We ran PBEsol on a (100) film of KGeF3 (about 14 Å thick (on the ordered crystal's own axes), with Cs for the outermost K) and found that its EA is 1.11 eV. When the (010) surface of CoPS (space group P21/c) (8.0 Å film) is calculated with HSE06, the EA is 4.59 eV. We ran HSE03 on the (100) surface of Rb4OBr2 (space group I4/mmm) (5.4 Å film) and found that its EA is 1.27 eV. When Rb2PdN2O4Cl2(001) (space group #64) (11.6 Å thin film) is calculated with HISS, the EA is 3.30 eV. We ran HISS+SOC on a (110)-oriented slab of Ba2CaTeO6 (thickness ≈ 12 Å, Se substituted for the outermost O) and found that its EA is 3.74 eV. When SrTiN2(100) (space group #129) (9.6 Å thin film) is calculated with PBEsol, the EA is 2.21 eV. We ran MS-PBEl on a sheet of Ga2TeS (remark: doubtful) and found that its EA is 3.64 eV. When the (001) surface of BaCuAs (space group P213) (16.5 Å film) is calculated with mTASK, the EA is 0.76 eV. When a two-dimensional (2D) nanosheet of Y2GeCl2 (space group #166) (3L) is calculated with vdW-DF2, the EA is 4.47 eV. We ran PBEsol on BeZnGe2As4(100) (space group #82) (8.3 Å thin film) and found that its EA is 4.69 eV. When TiNiGe half-Heusler(110) (11.9 Å thin film) is calculated with r2SCAN, the EA is 3.99 eV. When a two-dimensional (2D) nanosheet of NiO2 (space group #186) (4L) is calculated with r2SCAN+rVV10, the EA is 7.12 eV.